| compound | symmetry | system | theory | remark | result |
|---|---|---|---|---|---|
| Ag at the Mo(110)/TiN(111) coincidence interface with Ti-terminated TiN | - | substituting on the most open Mo site, one solute atom per 0.98 nm², matched at 14:13 surface cells, rotated by 0.8°, TiN strained by 0.2% and -2.7% | DFT (r2SCAN) | not checked against measurements; an idealized interface, with no sites tried inside the TiN | energy of the segregated solute minus that of the solute on a substitutional site in bulk Mo -0.59 eV |
| six-coordinated surface site of GaF3(01-12) | - | reaction Ga(acac)* + 2 F* → Ga vacancy + GaF2(acac)(g) at a top Ga atom (originally bonded to 6 F), 2.01 nm² surface cell | rev-vdW-DF2//r2SCAN+rVV10 | not checked against measurements | energy to desorb the etch product 3.73 eV |
| zinc-blende indium arsenide | - | hafnium dopant on an indium site (HfIn), charge state +1, free-carrier scattering neglected, defect concentration 1 × 10²⁰ cm⁻³, T = 300 K, RTA | PBEsol (partly with r2SCAN force constants) + T-matrix and Boltzmann transport | the same calculation in r2SCAN missed its lab check on dopants that give free carriers; the defect's scattering is probably a little low; the host's gap nearly or wholly closes in this functional | frequency below which phonons contribute 50% of κL 0.88 THz; phonon mean free path Λ corresponding to a normalized cumulative thermal conductivity of 50% 260 nm |
| alpha-alumina | - | oxygen–hydrogen defect pair (O_i–H_i), charge 0, spin 1/2, about C1 symmetry, nucleus: O with 1 H at 1.00 Å and 2 Al at 1.82 to 1.95 Å, part of the defect, 1.86 Å from the atom with the most spin | r2SCAN on HSE06 geometries | this charge is never the stable one | ¹⁷O quadrupolar coupling constant CQ -3.19 MHz; spin density integrated over the atom's Voronoi cell 0.342 electrons |
| gas-phase reaction Ti(NMe2)3(hfac) → Ti(NMe2)3 + hfac | - | hfac: hexafluoroacetylacetonato | a collision-limit estimate on r2SCAN-D4//PBE0-D3(BJ) | not checked against measurements | log10 of an upper bound on the high-pressure rate constant in s⁻¹ at 200 °C -31.2; log10 of an upper bound on the high-pressure rate constant in s⁻¹ at 300 °C -22.0; log10 of an upper bound on the high-pressure rate constant in s⁻¹ at 400 °C -15.5 |
| cubic tantalum | Im-3m | suspended (110)-oriented film, 0.94 nm in thickness,, 4 atomic layers thick, [1-1-1] transport direction, T = 300 K | PBEsol + non-self-consistent spin-orbit coupling on rescaled r2SCAN geometries | not checked against measurements | ballistic Landauer conductance per width 16.0 G₀/nm; area-normalized ballistic conductance 1.34 ×10¹⁵ S/m²; ballistic conductance per unit area relative to bulk 0.737; electrical conductivity normalized to the bulk value for the same constant relaxation time 0.565 |
| Si in place of an interfacial Al atom in the NiAl(110)/Ru(0001) coincidence cell | - | solute coverage 1 atom per 0.93 nm², 8:15 coincidence cell, 30° rotation, Ru strained -0.2% and -2.2% | DFT (r2SCAN) | this method missed its lab check; an idealized interface, with no sites tried inside the Ru; the conductor would break within itself first | Rice-Wang embrittlement energy per solute atom, signed negative for embrittlers and positive for cohesion enhancers, solute ending up on the Ru fracture surface 1.57 eV; segregation-induced change in ideal work of fracture per unit area, solute ending up on the Ru fracture surface 0.27 J/m² |
| HF-adsorbed fluorinated w-ZnO(10-10) (rearranged, with surface F, 0.7 HF/nm²) | - | removal of one surface atom as ZnF2(g), 1.34 nm² surface cell | r2SCAN+rVV10 | not checked against measurements; a rebuilt layer, which a real surface needn't reach; an upper bound | E_rem, lowest value among the sites found, any ligands sourced from the surface 3.48 eV |